| formula | symmetry | case | method | remark | total magnetic moment per cell [μB] | max. atomic spin moment m_s [μB] |
|---|---|---|---|---|---|---|
| TeSe2 | - | Bi_{Te} defect in a sheet, 1 out of 12 | DFT-r2SCAN | - | 1 | 0.477 |
| MgSe | P42/mnm | As_{Se} defect, 1 out of 16 | DFT-PBEsol | - | 1 | 0.407 |
| AgSe2O5 | P-1 | neutral Cu_{i} defect, 32-atom host supercell | PBEsol+SOC | doubtful: a label or description may not fit the structure that was computed | 0.005 | 0.014 |
| ordered In0.25Al0.75As | P3m1 | neutral V_{Al} defect (site 3 of 3), 32-atom host supercell | DD-r²SCANH | doubtful | 0.500 | 0.062 |